DFT results

| crystal | system | theory | theoretical energy gap of the unreacted thin slab including surface states [eV] | vacuum-aligned highest occupied eigenvalue of the initial slab [eV] | energy of the slab's lowest unoccupied state relative to the vacuum level before reaction [eV] | theoretical gap between the highest occupied and lowest unoccupied levels of the reacted thin slab (surface states included, any gaseous product removed) [eV] | position of the slab's highest filled level on the vacuum scale following the reaction and release of any volatile product [eV] | position of the reacted slab's lowest empty electronic state relative to E$_{vac}$ after release of any product gas [eV] |
|---|---|---|---|---|---|---|---|---|
| α-cristobalite SiO2(101) with 4.9 single silanols per nm² | reaction O-H* + Nb(NtBu)(NEt2)3 → O-Nb(NtBu)(NEt2)2* + HNEt2 (first ligand exchange), 1.63 nm² cell | HSE06-D3(BJ)//r2SCAN+rVV10 | 7.76 | -9.20 | -1.44 | 4.78 | -5.82 | -1.04 |